* tetragonal ordered In0.2Ga0.8N (No. 82): r²SCAN (remark: without LO-TO splitting) highest phonon wavenumber at q = 0 (without LO–TO splitting) 664 cm⁻¹